Computed values

Within hybrid DFT (HSE06), HfV$_2$SiC$_4$ (space group P3m1) is found to have a formation energy of 0.0 eV/atom.

LuAuOS (space group Cmme) was studied in DFT (r2SCAN), where its formation energy equals -2.1 eV/atom.

Within optB88-vdW, CaY2P (space group R-3m) is found to have a formation energy of -0.8 eV/atom.

PtGeSi (space group P4/nmm) was studied in optB86b-vdW, where its formation energy equals -0.4 eV/atom.